{"compound": "ordered Ge₀.₅Sn₂.₅N₄", "space_group": "F4̄3m", "system": "-3% uniaxial strain along [001]", "method": "PBEsol", "elastic strain energy [meV per atom]": 7.307, "uniaxial stress σ (positive in tension) [GPa]": -5.920}